Computed values

RPBE run on coincidence interface of Al-terminated θ-CuAl2(001) with O-terminated α-quartz SiO2(0001), surface cell ratio 3:5, misorientation 15°, ε1 = 3.5% and ε2 = -0.4% in SiO2 (remark: not checked against measurements; an idealized interface; the partner is strained, as a thick film wouldn't be; a lower structure may exist; the partner has distorted; the bare oxygen-rich face may have a lower form) finished: work of cleaving inside the CuAl2, leaving its interfacial layer attached = 1.85 J/m²